{"formula": "Sr2SnTiO6", "sg": "P4/mmm", "xc": "DFT (PBEsol)", "remark": "doubtful", "electron band mass [m_e]": 0.64}
{"formula": "PZT 50/50 (Pb2ZrTiO6)", "sg": "Imm2, No. 44", "case": "sheared by +1.5% between the [010] and [001] axes", "xc": "DFT (PBE)", "electron band mass [m_e]": 0.98}
{"formula": "In2GaAlO6", "sg": "R3", "case": "-1.6% biaxial strain in the (0001) plane", "xc": "WC", "electron band mass [m_e]": 0.21}
{"formula": "tetragonal Ruddlesden-Popper Hf2Sr3O7", "sg": "I4/mmm, No. 139", "case": "-0.8% (001) biaxial strain", "xc": "r2SCAN meta-GGA", "electron band mass [m_e]": 0.51}
{"formula": "InAl3P2Sb2", "sg": "R3m", "xc": "DFT (PBEsol)", "electron band mass [m_e]": 0.10}
{"formula": "rubidium telluride (Rb2Te)", "sg": "P6_3/mmc, No. 194", "case": "under 3 GPa pressure", "xc": "revPBE+D3(BJ)", "electron band mass [m_e]": 0.25}
{"formula": "NbTaNa2O6", "sg": "Pmm2, No. 25", "case": "under 9 GPa pressure", "xc": "r2SCAN meta-GGA", "remark": "doubtful", "electron band mass [m_e]": 0.43}
{"formula": "barium oxide (BaO)", "sg": "P4/nmm, No. 129", "case": "constrained to the PbO lattice", "xc": "PBE+D3(BJ)", "electron band mass [m_e]": 0.46, "observed": "unstrained BaO (phase not stated): electron mass 0.86 m_e (500 to 700 K, polaron, Hall mobility)"}
{"formula": "Mg4As2Te", "sg": "P-6m2, No. 187", "xc": "PBEsol+SOC", "electron band mass [m_e]": 0.11}
{"formula": "W2MoO9", "sg": "Cmmm", "case": "+0.75% shear strain between [100] and [010]", "xc": "DFT (PBE)", "remark": "doubtful", "electron band mass [m_e]": 0.23}
{"formula": "AlYBN3", "sg": "Cmcm, No. 63", "xc": "rev-vdW-DF2", "electron band mass [m_e]": 0.47}
{"formula": "orthorhombic SiS2", "sg": "Ibam", "xc": "PBE+D3(BJ)", "electron band mass [m_e]": 0.91}
{"formula": "TiZr2GeO8", "sg": "Cm, No. 8", "case": "+2% (100) biaxial strain", "xc": "TPSS", "electron band mass [m_e]": 1.33}
{"formula": "YNbO4", "sg": "P21", "case": "+2.25% uniaxial strain along [001]", "xc": "DFT (PBEsol)", "electron band mass [m_e]": 1.83}
{"formula": "Al3GaIn2N6", "sg": "Cm, No. 8", "case": "sheared by +1.5% between the [100] and [010] axes", "xc": "DFT (PBEsol)", "electron band mass [m_e]": 0.20}
{"formula": "TiGa2SrO6", "sg": "R32, No. 155", "case": "constrained to the SrAl2TiO6 lattice", "xc": "r2SCAN meta-GGA", "electron band mass [m_e]": 1.17}
{"formula": "MgCdSSe", "sg": "P3m1", "case": "+2.4% uniaxial strain along [11-20]", "xc": "DFT (PBEsol)", "electron band mass [m_e]": 0.16}
{"formula": "α-sodium aluminate", "case": "uniaxial [1-100] strain of +1%, laterally clamped", "xc": "DFT (PBEsol)", "electron band mass [m_e]": 0.39}
{"formula": "ordered Ge1.5Si1.5N4", "sg": "C2, No. 5", "case": "+3.6% axial strain in the [100] direction", "xc": "DFT (PBE)", "electron band mass [m_e]": 0.33}
{"formula": "Zn2MgO3", "sg": "Cm, No. 8", "case": "constrained to the CdZn2O3 lattice", "xc": "DFT (PBEsol)", "electron band mass [m_e]": 0.20}
{"formula": "Pb3ZrHfSnO9", "sg": "Pm", "xc": "rSCAN", "remark": "doubtful", "electron band mass [m_e]": 0.37}
{"formula": "ZnCd2BeSe4", "sg": "Pm, No. 6", "case": "+1.5% (100) biaxial strain", "xc": "revPBE", "electron band mass [m_e]": 0.11}
{"formula": "CsRbH2", "sg": "R-3m", "xc": "PBE+D3", "remark": "doubtful", "electron band mass [m_e]": 0.48}
{"formula": "ScGe2SbTe5", "sg": "P3m1, No. 156", "xc": "PBE+D2", "remark": "doubtful", "electron band mass [m_e]": 0.48}
{"formula": "CuH4NiO4", "sg": "P-1, No. 2", "xc": "r2SCAN+rVV10", "electron band mass [m_e]": 2.17}
{"formula": "ordered Rb0.6Na0.4Br", "sg": "I4/mmm, No. 139", "case": "+3% (001) biaxial strain", "xc": "r2SCAN+D3(BJ)", "electron band mass [m_e]": 0.39}
{"formula": "Zr2SrBaO6", "sg": "Pmm2, No. 25", "case": "-2% axial strain in the [100] direction", "xc": "DFT (PBEsol)", "electron band mass [m_e]": 0.76}
{"formula": "Ge2HfZrO6", "sg": "I4mm, No. 107", "case": "under 6 GPa pressure", "xc": "DFT (PBEsol)", "electron band mass [m_e]": 0.49}
{"formula": "ordered Ge0.5Si0.5O2", "sg": "Imm2, No. 44", "case": "under 5 GPa pressure", "xc": "DFT (PBE)", "electron band mass [m_e]": 0.62}
{"formula": "ZnMgGe2O6", "sg": "R3, No. 146", "xc": "mBJ", "electron band mass [m_e]": 0.38}
{"formula": "VTa3O10", "sg": "Pm, No. 6", "case": "under 8 GPa pressure", "xc": "DFT (PBEsol)", "electron band mass [m_e]": 0.72}
{"formula": "Rb2Sn2O3", "sg": "R-3m", "xc": "DFT (PBE)", "remark": "doubtful: the differences between the cells may be largely numerical noise or rounding", "electron band mass [m_e]": 0.33}